Formula, Space group, Case, Method, Remark, Result, lab value
monoclinic Sr3ScP3, "P21/c, no. 14", native strontium interstitial, r2SCAN+rVV10 with HSE06 band edges, further charges may be stable, emission linewidth at 300 K for hole capture by the +1 charge state 0.26 eV, -
epsilon-TaN, "P-62m, no. 189", "(10-10) surface, outermost layer TaN, subsurface Ta", r2SCAN, -, work function 3.72 eV, "TaN (phase not stated): work function = 4.3 eV (film, approximate, gate metal)"